DFT results

formula & symmetry & case & method & remark & result \\
\hline
(001) Nb surface & - & 11.6 Å film & DFT (PBE) & - & mean nearest-neighbour distance 2.802 Å; geometric slab thickness excluding atomic radii 9.547 Å; min. internuclear distance 2.751 Å \\
(100) tetragonal RhCuAl4 surface & I422 & 12.1 Å film & DFT (PBE) & - & mean nearest-neighbour distance 2.514 Å; geometric slab thickness excluding atomic radii 10.55 Å; min. internuclear distance 2.464 Å \\
arsenopyrite-type RuSbTe & P21/c & (001) surface, 6.1 Å film & DFT (PBEsol) & - & mean nearest-neighbour distance 2.529 Å; geometric slab thickness excluding atomic radii 4.130 Å; min. internuclear distance 2.507 Å \\
(010) orthorhombic Pd2Ga surface & Pnma & 4.1 Å film & DFT (PBE) & - & mean nearest-neighbour distance 2.552 Å; geometric slab thickness excluding atomic radii 2.054 Å; min. internuclear distance 2.541 Å \\
(100) orthorhombic Co2NiSi6 surface & Immm & 3.8 Å film & DFT (PBE) & - & mean nearest-neighbour distance 2.299 Å; geometric slab thickness excluding atomic radii 2.145 Å; min. internuclear distance 2.288 Å \\
(10-10) InN surface & - & 12.3 Å film & DFT (PBEsol) & - & mean nearest-neighbour distance 2.110 Å; geometric slab thickness excluding atomic radii 10.25 Å; min. internuclear distance 2.040 Å \\
Be3ZnO4 & - & (010) surface slab, about 10 Å thick (on the ordered crystal's own axes), with Se for the outermost O & DFT (PBE) & - & mean nearest-neighbour distance 1.723 Å; thickness between the outermost atoms 11.53 Å; separation between a replacement atom and the closest atom in the rest of the thin film 2.319 Å \\
(001) monoclinic NaSb surface & P21/c & 16.4 Å film & DFT (PBEsol) & - & mean nearest-neighbour distance 3.031 Å; geometric slab thickness excluding atomic radii 15.04 Å; min. internuclear distance 2.861 Å \\
(110) orthorhombic ZrSi2 surface & Fddd & 4.4 Å film & DFT (PBE) & - & mean nearest-neighbour distance 2.500 Å; geometric slab thickness excluding atomic radii 2.930 Å; min. internuclear distance 2.408 Å \\
(100) tetragonal InAlP2 surface & P-4m2 & 6.0 Å film & DFT (r2SCAN) & - & mean nearest-neighbour distance 2.422 Å; geometric slab thickness excluding atomic radii 4.606 Å; min. internuclear distance 2.343 Å \\
(010) orthorhombic FeB4 surface & - & 5.3 Å film & DFT (PBEsol) & doubtful & mean nearest-neighbour distance 1.729 Å; geometric slab thickness excluding atomic radii 4.637 Å; min. internuclear distance 1.621 Å \\
Hg2Zn3S4Se & Imm2 & (010) surface, 5.9 Å film & DFT (PBEsol) & - & mean nearest-neighbour distance 2.357 Å; geometric slab thickness excluding atomic radii 4.381 Å; min. internuclear distance 2.277 Å \\
(100) monoclinic SnSiO4 surface & P21 & 4.6 Å film & DFT (PBE) & - & mean nearest-neighbour distance 1.698 Å; geometric slab thickness excluding atomic radii 2.637 Å; min. internuclear distance 1.618 Å \\
(100) tetragonal ZrO2 surface & P42/nmc & 5.4 Å film & DFT (PBE) & - & mean nearest-neighbour distance 2.063 Å; geometric slab thickness excluding atomic radii 4.008 Å; min. internuclear distance 2.023 Å \\
(10-10) trigonal AuCuSn2 surface & P-3m1 & 7.3 Å film & DFT (PBEsol) & - & mean nearest-neighbour distance 2.632 Å; geometric slab thickness excluding atomic radii 5.602 Å; min. internuclear distance 2.620 Å \\
(110) orthorhombic Ta3MoCo2 surface & Fmm2 & 8.6 Å film & DFT (PBE) & - & mean nearest-neighbour distance 2.506 Å; geometric slab thickness excluding atomic radii 7.246 Å; min. internuclear distance 2.407 Å \\
(10-10) trigonal Rb2SnF6 surface & P-3m1 & 21.4 Å film & DFT (PBE) & - & mean nearest-neighbour distance 2.216 Å; geometric slab thickness excluding atomic radii 19.47 Å; min. internuclear distance 1.982 Å \\
(001) orthorhombic MoCr2Si6 surface & C222 & 19.3 Å film & DFT (PBE) & doubtful & mean nearest-neighbour distance 2.461 Å; geometric slab thickness excluding atomic radii 17.37 Å; min. internuclear distance 2.364 Å \\
AgCu & R-3m & (11-20) surface, 8.3 Å film & DFT (r2SCAN) & - & mean nearest-neighbour distance 2.590 Å; geometric slab thickness excluding atomic radii 7.051 Å; min. internuclear distance 2.491 Å \\
(001) Si-II surface & - & 22.4 Å film & DFT (PBEsol) & - & mean nearest-neighbour distance 2.438 Å; geometric slab thickness excluding atomic radii 21.00 Å; min. internuclear distance 2.392 Å \\
(11-20) rhombohedral Al4PAs2Sb surface & R3m & 6.1 Å film & DFT (PBE) & - & mean nearest-neighbour distance 2.454 Å; geometric slab thickness excluding atomic radii 5.016 Å; min. internuclear distance 2.338 Å \\
GaN & - & (001) surface slab, about 8 Å thick, with Al for the outermost Ga & DFT (PBEsol) & - & mean nearest-neighbour distance 2.033 Å; thickness between the outermost atoms 6.279 Å; separation between a replacement atom and the closest atom in the rest of the thin film 1.980 Å \\
(010) Rh2O3(II)-type Al2O3 surface & - & 9.6 Å film & DFT (PBEsol) & - & mean nearest-neighbour distance 1.846 Å; geometric slab thickness excluding atomic radii 9.171 Å; min. internuclear distance 1.741 Å \\
(110) tetragonal Ta2WRu surface & P4/mmm & 6.7 Å film & DFT (PBEsol) & - & mean nearest-neighbour distance 2.678 Å; geometric slab thickness excluding atomic radii 4.416 Å; min. internuclear distance 2.614 Å \\